AuF⁻ → F⁻ + Au (gas phase)
functional: ωB97M-V//ωB97X-D3(BJ)
remark: not checked against measurements
ΔE_diss(0 K): 1.77 eV

the gas-phase dissociation Ru(O2CH)3⁺ → Ru(O2CH)2 + O2CH⁺ (rearranged)
functional: ωB97M-V//ωB97X-D3(BJ)
remark: not checked against measurements
ΔE_diss(0 K): 1.64 eV

AlCl₂(AsH₃)⁻(g, loosely bound complex) → AlCl₂⁻(g) + AsH₃(g)
functional: ωB97M-V//ωB97X-D3(BJ)
remark: not checked against measurements
ΔE_diss(0 K): 0.14 eV

gas-phase dissociation Hf(OMe)3(SMe)⁺ → Hf(OMe)3⁺ + SMe
functional: ωB97M-V//ωB97X-D3(BJ)
remark: not checked against measurements
ΔE_diss(0 K): 1.82 eV

RhBr⁻ → Br⁻ + Rh (gas phase)
functional: ωB97M-V//ωB97X-D3(BJ)
remark: not checked against measurements; a ground state's spin is unsure; an atom's spin-orbit lowering may be too small
ΔE_diss(0 K): 1.57 eV

loss of OH from gas-phase WF(OH)⁺ to form WF⁺
functional: ωB97M-V//ωB97X-D3(BJ)
remark: not checked against measurements
ΔE_diss(0 K): 5.70 eV

unimolecular decomposition Ta(NH₂)₅⁻ → NH₂ + Ta(NH₂)₄⁻ in vacuum
functional: ωB97M-V//ωB97X-D3(BJ)
remark: not checked against measurements
ΔE_diss(0 K): 3.84 eV

loss of C₂H₄ from gas-phase Rh(C₂H₄)(CO)⁺ to form Rh(CO)⁺
functional: ωB97M-V//ωB97X-D3(BJ)
remark: not checked against measurements; a ground state's spin is unsure
ΔE_diss(0 K): 1.65 eV